Calculated properties

LDA predicts that Pb2SnTiO6 (space group P4mm) has a volume of 12.9 Å³ per atom.
PBE gives GeIrNiSi (space group Pmn2₁, orthorhombic) a volume of 14.3 Å³ per atom.
rev-vdW-DF2 predicts that TaMoTe4 (space group P-6m2) has a volume of 26.1 Å³ per atom.
PBE predicts that Ge₂Mn₆Sn₄Zr (space group P6/mmm, hexagonal) has a volume of 16.4 Å³ per atom.